First-principles data

At the r2SCAN meta-GGA level, hexagonal AgClCs<sub>2</sub>Te (space group P-6m2) shows an E<sub>form</sub> of -1.4 eV atom⁻¹.
At the r2SCAN meta-GGA level, Be9Al2P8 (space group P-4) shows an E<sub>form</sub> of -0.4 eV atom⁻¹.
According to r2SCAN meta-GGA, orthorhombic FeNbP (space group Pnma) has an E<sub>form</sub> of -0.8 eV atom⁻¹.
According to r2SCAN meta-GGA, orthorhombic CdF<sub>4</sub>Tl<sub>2</sub> (space group Pnnm) has an E<sub>form</sub> of -2.1 eV atom⁻¹.
According to r2SCAN meta-GGA, Mg2PtSi (space group P63/mmc) has an E<sub>form</sub> of -0.7 eV atom⁻¹.
According to r2SCAN meta-GGA, Cs2FeCrS4 (space group Imm2) has an E<sub>form</sub> of -1.2 eV atom⁻¹.
According to GGA-PBE, orthorhombic B<sub>6</sub>CLi (space group Amm2) has an E<sub>form</sub> of -0.2 eV atom⁻¹.
At the r2SCAN meta-GGA level, orthorhombic BaCu<sub>2</sub>O<sub>4</sub> (space group Cmmm) shows an E<sub>form</sub> of -1.4 eV atom⁻¹.